With DFT (LDA), we obtain for Sc8Li3Mg (Cm, monoclinic) (remark: doubtful: it includes the strain energy of another functional's geometry) an energy of mixing from Sc2Mg and Sc2Li in the Cmcm structure of 3.786 meV/atom.